Calculated properties

Calculations on Na3TlO2 (Pnma) (temperature: 300, mass of: Tl, mass: 23.0) with Boltzmann equation in r²SCAN, with Tl's mass set to 23 yield a relative coherence contribution to the lattice thermal conductivity at room temperature (BTE, r2SCAN, one element's mass changed) of 9.36 %, a r2SCAN BTE 4ph share of heat-carrying phonon scattering at room temperature with mass substitution on one element of 8.0 %, a phonon MFP at 50% κ_L accumulation at room temperature from the r2SCAN BTE with the atomic mass of one element modified of 21.6 nm, a κ_L along a at room temperature (BTE, r2SCAN, one element's mass modified) of 4.65 W m⁻¹ K⁻¹, a b-direction κ_ph at room temperature from the Peierls–Boltzmann equation at the r²SCAN level, with one element assigned a different atomic mass of 4.75 W m⁻¹ K⁻¹ and a lattice thermal conductivity along the c axis at room temperature (BTE, r2SCAN, one element's mass modified) of 4.02 W m⁻¹ K⁻¹.
With r²SCAN, we obtain for the (20-21) surface of WAl5 (P6322) a surface energy per unit area of 1.72 J/m^2.
Calculations on the (110) face of Ti2SnO6 (P4_2/mnm) with r²SCAN yield an E_vac − E_VBM of 7.85 eV.
Calculations on Rb2Te2 (P-62m) with r²SCAN yield a magnetization M of 0.00 Bohr magnetons per atom.
Calculations on Al4SiO8 (C2/m) with r²SCAN+rVV10 yield a formation energy per atom of -3.24 eV atom⁻¹.
Calculations on Ag2CdGeTe4 (Pc) (temperature: 600, bands: hse06, carriers: holes, doping: 19) with strained cells' levels (r²SCAN, without spin-orbit coupling) yield a hole deformation potential of 2.7 eV.
Calculations on SrAl2As2O7 (R-3c) with r²SCAN yield a G of 29 GPa and a Young's modulus of 78 GPa.
Calculations on Ga2TeS2 (I4_1md) with r²SCANh yield a volume per atom of 26.0 Å³/atom.